First-principles data

DFT (r2SCAN) run on Ca₄SrS₅ (C2/m, no. 12), T = 600 K finished: phonon frequency below which 50% of the heat is carried = 77 cm-1, phonon frequency below which 90% of the heat is carried = 181 cm-1